DFT results

| crystal | symmetry | method | ΔHf [eV/atom] |
|---|---|---|---|
| ZrLi2TeO6 | R3 | SevenNet-l3i5 (machine-learned potential) | -2.08 |